W4Ti in C2/m; DFT-r2SCAN (remark: metallic, and in good metals electrons carry most of the heat); ratio of bulk to shear moduli (K/G) 2.47; compressional wave velocity 5.02 km/s; transverse acoustic velocity 2.57 km/s; average sound velocity 2.88 km/s; ΘD 342 K; amorphous limit of the lattice thermal conductivity 0.90 W/(m·K)
Al5Yb7Ge8 in C2/m; DFT-r2SCAN; Yb 5d orbital occupancy per atom 1.9; occupied Yb 5d band center relative to the Fermi level -3.69 eV; Yb 4f orbital occupancy per atom 13.7; occupied Yb 4f band center relative to the Fermi level -0.29 eV; Al 3p orbital occupancy per atom 1.9; occupied Al 3p band center relative to the Fermi level -4.04 eV
Ba4HF24P3 in P-1; r²SCAN+SOC; r2SCAN Eg w/ SOC 7.25 eV
Zr2InGa2 in P4/mbm; DFT-r2SCAN; Zr 4d orbital occupancy per atom 3.1; occupied Zr 4d band center relative to the Fermi level -2.19 eV; In 5s orbital occupancy per atom 0.9; occupied In 5s band center relative to the Fermi level -6.96 eV; In 5p orbital occupancy per atom 2.2; occupied In 5p band center relative to the Fermi level -3.67 eV
Ga2Al2GeO8 in C2/m; DFT-r2SCAN; bulk elastic modulus 186 GPa
Hf4ZnN3 in P63/mmc; DFT-r2SCAN; Zn-site Vzz -10.3 ×10²¹ V/m²; electric field gradient asymmetry η at the zinc nucleus 0.00; Zn quadrupolar coupling magnitude 30.3 MHz; highest Zn NQR frequency 9.10 MHz
Zn2AuHf in F-43m; DFT-r2SCAN; ratio of absorption cross-section to particle volume for a small sphere suspended in water at wavelengths of 400 to 700 nm 15 μm²/μm³; ratio of absorption cross-section to particle volume for a small sphere suspended in water at wavelengths of 700 to 1350 nm 5.0 μm²/μm³
Al4GeS4 in Pa-3; DFT-r2SCAN; ΔHf -0.97 eV per atom